Task: estimate the DFT-PBEsol result for ZrPdGe [Pnma, no. 62].
Answer: Voigt–Reuss–Hill shear modulus 85.89 GPa, VRH Young's modulus 219.9 GPa, Voigt-Reuss-Hill Poisson ratio ν_VRH 0.280, longitudinal wave velocity of the polycrystalline aggregate 5.609 km/s, vt (polycrystal) 3.100 km/s and θD^el 402.0 K

Task: estimate the DFT-PBEsol result for Ti4PAsSb2 [P2/m, no. 10].
Answer: formation enthalpy -0.78 eV/atom

Task: estimate the DFT-PBEsol result for Sr2IrRhZn4 [Amm2, no. 38] (remark: without LO-TO splitting).
Answer: highest optical phonon frequency at Γ 207 1/cm

Task: estimate the DFT-HSE06 result for TaIr3Al2 [P63/mmc].
Answer: density of electronic states g(E) within roughly 0.4 eV on either side of the Fermi level 0.329 states/eV per atom

Task: estimate the rSCAN result for Pb2LiCuS2F2 [P-4m2, no. 115].
Answer: CBM effective mass 0.41 m₀

Q: What does vdW-DF3-opt2 give for La2Pt5Si2 [P4/mmm, no. 123]?
A: The formation enthalpy is -1.02 eV/atom.

Task: estimate the DFT-r2SCAN result for Au2In2S3Te [C2] (remark: without LO-TO splitting).
Answer: highest optical phonon frequency at Γ 335 1/cm

Task: estimate the r2SCAN+D3(BJ) result for Hf3ZrS8 [R-3m, no. 166] (+1.2% uniaxial strain along [1-100]).
Answer: CBM effective mass 0.48 m₀

Task: estimate the DFT-HSE06 result for RuPt4Zn [P4/mmm].
Answer: K0 253 GPa

Task: estimate the DFT (LDA) result for PdCoSn [P4/nmm, no. 129].
Answer: magnetization M 0.28 μ_B/atom

Task: estimate the r2SCAN+D3(BJ) result for C6H14N4O4Te2 [P-1, no. 2].
Answer: cell length a 6.165 Å, b-axis lattice constant 7.797 Å, c-axis length 8.601 Å, mass per unit volume 2.192 g/cc and mean nearest-neighbor separation 1.173 Å

Task: estimate the DFT-r2SCAN result for Ba5BiAsO2 [Cm, no. 8].
Answer: CBM effective mass 0.76 m₀